Formula  Symmetry  Method  ΔEf [eV per atom]
Hf2Co2Zn3  C2/m  DFT-r2SCAN  -0.21
TmH2Br  R-3m  r2SCAN+rVV10  -1.27
Cu2AgZn6  C2/m  DFT-r2SCAN  -0.03
Na3RhPu3S8  R-3m  DFT-r2SCAN  -1.62
Sr5Pd2Au2  Cmce  DFT-r2SCAN  -0.65
Mg6Rh2Pt  P42/mnm  DFT-r2SCAN  -0.47
NaAg2IrCl6  R-3  DFT-r2SCAN  -0.94
K4U3NpO12  Im-3m  r2SCAN+U  -3.15
MnRu2Rh9  P-1  DFT-r2SCAN  -0.04
Mg3Pd12Bi  P4/mmm  DFT-r2SCAN  -0.41
Sn2TeSe3  Pmn21  r2SCAN+rVV10  -0.35
MnRu3Si2  P4/mmm  DFT-r2SCAN  -0.54
TiCo8  I4/mmm  DFT-r2SCAN  -0.05
ScMgAl2  P4/mmm  DFT-r2SCAN  -0.36
RbNaOsO4  I-4  DFT-r2SCAN  -1.45
Ag7Ge  Fm-3m  DFT-r2SCAN  0.07
MgTi3V5O16  P1  r2SCAN+U  -2.76
Pd2AgGa8  C2/m  DFT-r2SCAN  -0.17
C2H10N12O  P-1  r2SCAN+rVV10  -0.01
YMgAu6  C2/m  DFT-r2SCAN  -0.55
LaNi2Ga2  I4/mmm  DFT-r2SCAN  -0.52
CoGa2GeO6  C2/c  r2SCAN+U  -1.91
Sc2Mn3RhSi4  P-4m2  DFT-r2SCAN  -0.69
KPbPuCl6  P42nm  r2SCAN+U  -2.03
AgPO2F2  C2/c  DFT-r2SCAN  -2.06
Y2SnSe4  C2/m  r2SCAN+rVV10  -1.63
FrAmBr6  R-3m  r2SCAN+rVV10  -1.33
Y2Pd2Zn3  C2/m  DFT-r2SCAN  -0.68
C6H11ClNO2Rh  P-1  r2SCAN+rVV10  -0.36
YAu2Al  P63/mmc  DFT-r2SCAN  -0.82
MgGe(BO3)2  R-3  DFT-r2SCAN  -2.48
La2IrIn  P4/mmm  DFT-r2SCAN  -0.65